Simulation summary

## spinel Y₂CdSe₄
the study of doping limits (r²SCAN, against HSE06's band edges) results
n-type Fermi-level limit below EC: -0.80 eV
Fermi-level limit for hole doping, measured upward from the top of the valence band: 0.24 eV